the reaction MoO(CH2CHCH2)* → Mo(CH2CHCH2)* + O* on Mo(110) | rev-vdW-DF2 | Mo-O bond length in the transition state (breaking bond) 2.81 angstrom | magnitude of the TS imaginary frequency with the slab atoms held fixed 266 cm⁻¹ | net Bader charge of the adsorbate at the transition state -1.58 e | zero-point energy correction to the forward activation energy -0.04 eV